DFT results

r²SCAN predicts that a SH-treated Ga dangling bond (N3 back-bonded) near the SiO2/GaN interface on the polar faces (0.7 Å deep in GaN, interface 1, Ga-face (0001) GaN/SiO2) (remark: one site in one model; a lower structure may be missing; the passivant also bonds to other atoms; a nearby site is lower; a lower state of another sort isn't counted; its depth differs with its charge; the same calculation in HSE06 missed its lab check) has a Fermi level position above the GaN VBM where the stable charge state changes between +2 and 0 of 0.45 eV.